Computed values

According to GGA-PBE, hcp FeH (space group P63/mmc) has a volume of 6.5 Å³/atom.